{"formula": "ordered RbCl0.8I0.2", "sg": "C2/m", "case": "(100) facet, 6.8 Å film", "xc": "vdW-DF2", "surface formation energy [J m-2]": 0.39}
{"formula": "LuTeH", "sg": "P-6m2", "case": "(11-20) facet, 7.7 Å film", "xc": "HSE06", "CBM depth below vacuum [eV]": 3.24}
{"formula": "Cs2GeBr6", "sg": "Fm-3m", "case": "(110) facet, 3.8 Å film", "xc": "HSE06", "mean nearest-neighbour distance [angstrom]": 2.745, "film thickness (nucleus to nucleus) [angstrom]": 3.549, "shortest interatomic distance [angstrom]": 2.494}
{"formula": "Al2BPAs2", "sg": "P3m1", "case": "cadmium replacing aluminum (next to 3 As and 1 P), 1 in 8", "xc": "r²SCAN", "energy of substitution [eV]": 1.83}
{"formula": "Mg-Y-Sn compound MgYSn2", "sg": "P4/mmm", "case": "calcium replacing magnesium, 1 in 8", "xc": "r2SCAN+SOC", "density of states N(E) averaged over approximately E_F ± 0.4 eV [states/eV per atom]": 0.460}
{"formula": "ordered In0.5Ga0.5S0.25Te0.75", "sg": "R3m", "case": "neutral vacant tellurium site (next to 6 In), 32-atom cell, from the pure elements", "xc": "AM05", "remark": "doubtful: it includes the strain energy of another functional's geometry", "E_f [eV]": 1.36}
{"formula": "Ta-Nb-Rh compound TaNb14Rh", "sg": "P4/mmm", "case": "neutral rhodium-on-niobium antisite (site 5 of 5), 32-atom cell", "xc": "GGA-PBEsol", "density of states N(E) averaged over approximately E_F ± 0.4 eV [states/eV per atom]": 1.007}
{"formula": "ordered BaScAuTe2.5Se0.5", "sg": "Pm", "xc": "HSE06", "V/N [Å³/atom]": 30.3}
{"formula": "ordered K0.2Na0.8I", "sg": "Immm", "case": "neutral vacant iodine site (site 2 of 3), 30-atom cell", "xc": "LDA", "remark": "doubtful: the moment doesn't fit the electron count, so bands are partly filled on this k-mesh", "theoretical max. energy gap near E_F [eV]": 2.790, "theoretical energy gap between occupied and unoccupied states [eV]": 0.000}
{"formula": "Ba-Cu-Ga compound Ba2CuGa7", "sg": "C222", "case": "tin replacing gallium (site 1 of 5), 1 in 21", "xc": "HSE06", "energy of substitution [eV]": 0.09}
{"formula": "Cu-In-Ga compound CuInGa3", "sg": "P21/m", "case": "(010) facet, 5.8 Å film", "xc": "LDA", "remark": "doubtful: it includes the strain energy of another functional's geometry", "surface formation energy [J m-2]": 0.81}
{"formula": "GaAl4BP6", "sg": "Cm", "xc": "PBEsol+D3(BJ)", "remark": "doubtful: it includes the strain energy of another functional's geometry", "formation energy from the elements [eV atom⁻¹]": -0.35}